Calculated properties

| crystal | system | method | remark | ΔEB(Hf 4f) w.r.t. perfect bulk (initial-state approx., 1 atom, 2.8 Å from defect center) [eV] | ΔEB(Hf 4f) w.r.t. perfect bulk (initial-state approx., 1 atom, 3.3 Å from defect center) [eV] | ΔEB(Hf 4f) w.r.t. perfect bulk (initial-state approx., 1 atom, 4.4 Å from defect center) [eV] |
|---|---|---|---|---|---|---|
| monoclinic HfO2 | defect pair of a vacancy on the O sublattice and a Zr-on-Hf substitution, net charge +2, at the O lattice position having 3 Hf atoms 2.04 to 2.14 Å away | r2SCAN | such values missed their lab check, which had only other elements; the frozen core may make Hf's shifts 10 to 20% too large | 0.48 | 0.52 | 0.22 |